DFT results

| formula | symmetry | method | remark | result |
|---|---|---|---|---|
| Nb3W5 | Im-3m, no. 229 | r2SCAN | - | crystallographic density Dx 15.04 g/cc; energy relative to the most stable decomposition products 12 meV per atom; cohesive energy of the solid 7.44 eV per atom; density of states at the Fermi level 0.44 per eV per atom |
| Lu2Os2O7 pyrochlore | - | r2SCAN | - | energy relative to the most stable decomposition products 40 meV per atom |
| TiNiAl | Imma, no. 74 | r2SCAN | - | net magnetic moment μ 0.35 μ_B/atom |
| ScTiNiSi2 | C2/m | r2SCAN | - | formation enthalpy -0.84 eV per atom |
| B-beta caesium tin iodide | - | r2SCAN+rVV10 (on a learned potential's structures, which DFT didn't relax again where its forces were small, with any size correction from that potential's own relaxations) | - | V_I hopping barrier E_mig for the easiest percolating pathway 0.31 eV |
| ScIn7O12 | C2/c, no. 15 | r2SCAN | - | formation enthalpy -2.09 eV per atom |
| Y5Nb2O12 | C2/m | HSE06 | - | calculated bandgap energy 1.73 eV |
| CaGaAlTe4 | I-4, no. 82 | r2SCAN+rVV10 | - | shear elastic modulus 9 GPa; elastic modulus (E) 25 GPa |
| CaAu5Al | I-4m2, no. 119 | r2SCAN | - | formation enthalpy -0.52 eV per atom |
| Ni7O8(010) surface | Cmmm, no. 65 | r2SCAN | may be polar | surface energy 1.16 J m⁻² |
| Zr2W3Re | R-3m | LDA | - | net magnetic moment μ 0.00 μ_B/atom |
| MgInGaS4(112) surface | P4122, no. 91 | r2SCAN+rVV10 | - | surface energy 0.71 J m⁻² |
| GaZr2AsS2 | P-4m2, no. 115 | r2SCAN | - | net magnetic moment μ 0.00 μ_B/atom |
| NaLiMg4GaAlTe8 | P-42m, no. 111 | r2SCAN+rVV10 | - | shear elastic modulus 11 GPa; elastic modulus (E) 31 GPa |
| CrTi4N5 | C2/m | r2SCAN | - | crystallographic density Dx 5.56 g/cc; energy relative to the most stable decomposition products 27 meV per atom; cohesive energy of the solid 6.32 eV per atom; density of states at the Fermi level 0.36 per eV per atom |
| Mg2InAsTe2 | Cmc21, no. 36 | r2SCAN+rVV10 | - | formation enthalpy -0.76 eV per atom |